{"compound": "an antiparallel bilayer of CdCl2 on GaSe in AbbA CbA stacking", "system": "sites lettered from the bottom, anions in capitals, strained to a common lattice", "method": "optB86b-vdW", "remark": "not checked against measurements", "valence band edge referenced to the upper vacuum level [eV]": -5.881, "conduction band minimum relative to the top vacuum level [eV]": -4.250}
{"compound": "amorphous indium zinc oxide with an atomic In:Zn ratio of 1:2", "system": "Zn atom (bonded to 4 O; 3.92 Å from the defect) at an O vacancy holding two H (charge 0; as two H on metals; the missing O was bonded to 2 In and 1 Zn; nearest metals Zn at 1.8 Å, In at 1.9 Å, In at 2.4 Å, In at 3.1 Å and Zn at 3.6 Å)", "method": "DFT (r2SCAN)", "remark": "such values missed their lab check; a learned potential made the glass", "C_Q(⁶⁷Zn) [MHz]": 19.9, "quadrupole asymmetry parameter η": 0.80}
{"compound": "reaction Ru(cymene)(tmm)* + O* → Ru(tmm)* + cyclo[C(CH(CH3)2)CH(O)CHC(CH3)CHCH]* on Ru(0001) precovered with 7.5 O per nm²", "system": "1.59 nm² cell, cymene: p-cymene, tmm: trimethylenemethane", "method": "RPBE//rev-vdW-DF2", "remark": "only an estimate, as no saddle converged", "activation barrier from reactants adsorbed at infinite separation [eV]": 3.72}
{"compound": "SiF2I* → SiFI* + F* on Si-terminated HfSi(210) (b < c < a)", "method": "rev-vdW-DF2", "remark": "this method missed its lab check", "forward activation barrier from the adsorbed reactant [eV]": 0.33}